Ca4Al3GaO10 (space group Cm) by r²SCAN (remark: doubtful) => hole mass (harmonic mean over directions) 1.297 m_e
Ga2MnWO8 (space group Cmmm), (010) surface, 10.0 Å film by HSEsol => ionization energy 8.29 eV
Zr2Ge3SiN8 (space group #160), point defect Sb(Si), sublattice concentration 1/4 by r²SCAN => net spin moment of the cell 0.998 μB, largest spin moment on one atom 0.280 μB
W3TaSe6Te2 (space group #187), point defect Fe(W) (next to 3 Se and 3 Te), sublattice concentration 1/9 by r²SCAN+rVV10 => lattice constant a 3.399 Å, lattice constant c 26.67 Å, mean distance from the doped site to its 6 nearest neighbours 2.598 Å, change in volume per atom -0.007 %
InHf4N3 (space group #194), point defect In(Hf) (q = 0) (6-fold site), pure-element reservoirs, 48-atom supercell by r²SCAN+SOC (remark: doubtful: it includes the strain energy of another functional's geometry) => formation energy 5.21 eV
La5Si2Te (space group Fmmm), neutral Te vacancy, 32-atom cell by HISS+SOC => density of states within about 0.4 eV of the Fermi level 0.852 states/eV per atom
AlCo8 (space group #139), (001) facet, film thickness 5.2 Å by r²SCAN => mean distance to the nearest neighbour 2.451 Å, distance between the film's outermost nuclei 3.653 Å, shortest distance between two atoms 2.442 Å
Pt2SSe2Te (space group P21), sheet, 4 layers by rVV10 => cleavage energy 0.55 J/m²
Ta4AlGe (space group P4/mcc), Ti substituting for Ta, 1 in 16 by HSE06 => density of states within about 0.4 eV of the Fermi level 0.442 states/eV per atom
PdPb4 (space group Ccce) by LAK => density of states within about 0.4 eV of the Fermi level 0.439 states/eV per atom
MnP-type IrSi (space group #62) by r²SCAN+D3(BJ) => density of states within about 0.2 eV of the Fermi level 0.411 states/eV per atom
Ca2Pd2TeSeO12 (space group C2) by HISS => computed band gap 4.51 eV